First-principles data

Pb6SnGeI16, sheet by PBE+D3 (remark: doubtful: it includes the strain energy of another functional's geometry) => mixing energy relative to isostructural Pb₃SnI₈ and Pb₃GeI₈ sheets -0.150 meV/atom